DFT results

Formula, Space group, Method, Volume per atom [Å^3/atom]
ordered GaP0.5Sb0.5, P3m1, PBE, 25.3